Task: estimate the DFT (r2SCAN) result for F14 Mg3 Sr4 (P-62m).
Answer: F 2p orbital occupancy per atom 5.8 and occupied F 2p band center relative to the valence band maximum -1.08 eV

Q: What does r2SCAN+rVV10 give for Cl2 F1 O1 Tl5 (Cmc21)?
A: The Cl 3p orbital occupancy per atom is 5.4, the occupied Cl 3p band center relative to the valence band maximum is -2.70 eV, the F 2p orbital occupancy per atom is 5.6 and the occupied F 2p band center relative to the valence band maximum is -4.31 eV.

Task: estimate the DFT (r2SCAN) result for Ni9 Sn1 Ta2 (P4/mmm).
Answer: Sn 5p orbital occupancy per atom 3.2 and barycentre of the filled part of the Sn 5p band referenced to the Fermi energy -4.59 eV

Task: estimate the r2SCAN+rVV10 result for Cl4 I2 Re1 Tl2 (C2/m).
Answer: Tl 6s orbital occupancy per atom 2.0, occupied Tl 6s band center relative to the valence band maximum -3.99 eV, Tl 6p orbital occupancy per atom 0.8, Re 5d orbital occupancy per atom 5.1, occupied Re 5d band center relative to the valence band maximum -2.95 eV and I 5p orbital occupancy per atom 5.1

Task: estimate the DFT (r2SCAN) result for Mg14ZrBi (P-6m2).
Answer: Zr 4d orbital occupancy per atom 4.1, barycentre of the filled part of the Zr 4d band referenced to the Fermi energy -0.98 eV, Bi 6s orbital occupancy per atom 1.9, barycentre of the filled part of the Bi 6s band referenced to the Fermi energy -11.51 eV, Bi 6p orbital occupancy per atom 4.7 and barycentre of the filled part of the Bi 6p band referenced to the Fermi energy -3.35 eV

Q: What does r2SCAN+rVV10 give for Ac1 Bi2 Rb3 S6 (C2/m)?
A: The Ac 5f orbital occupancy per atom is 0.5, the occupied Ac 5f band center relative to the valence band maximum is -2.92 eV, the S 3p orbital occupancy per atom is 4.9 and the occupied S 3p band center relative to the valence band maximum is -1.40 eV.

Task: estimate the DFT (r2SCAN) result for In2 Pd1 Yb1 (Cmcm).
Answer: Yb 5d orbital occupancy per atom 1.7, barycentre of the filled part of the Yb 5d band referenced to the Fermi energy -3.38 eV, Yb 4f orbital occupancy per atom 13.8, barycentre of the filled part of the Yb 4f band referenced to the Fermi energy -0.27 eV, Pd 4d orbital occupancy per atom 9.3 and barycentre of the filled part of the Pd 4d band referenced to the Fermi energy -3.38 eV

Task: estimate the DFT (r2SCAN) result for RaBeH4 (Ama2).
Answer: H 1s orbital occupancy per atom 1.2 and occupied H 1s band center relative to the valence band maximum -1.41 eV

Q: What does DFT (r2SCAN) give for B2 C2 La1 (I4/mcm)?
A: The La 5d orbital occupancy per atom is 1.7, the barycentre of the filled part of the La 5d band referenced to the Fermi energy is -4.05 eV, the La 4f orbital occupancy per atom is 0.2, the barycentre of the filled part of the La 4f band referenced to the Fermi energy is -2.54 eV, the B 2p orbital occupancy per atom is 2.2 and the C 2p orbital occupancy per atom is 3.3.

Task: estimate the r2SCAN+rVV10 result for S6 Sr1 Ta2 (C2/m).
Answer: Ta 5d orbital occupancy per atom 3.5, S 3p orbital occupancy per atom 4.7 and occupied S 3p band center relative to the valence band maximum -2.27 eV

Task: estimate the DFT (r2SCAN) result for Hf1 K2 Pu1 S4 (P2/m).
Answer: S 3p orbital occupancy per atom 4.8 and barycentre of the filled part of the S 3p band referenced to the Fermi energy -4.24 eV

Task: estimate the r2SCAN+rVV10 result for S (sulfur) (Cc).
Answer: S 3p orbital occupancy per atom 4.1 and occupied S 3p band center relative to the valence band maximum -3.56 eV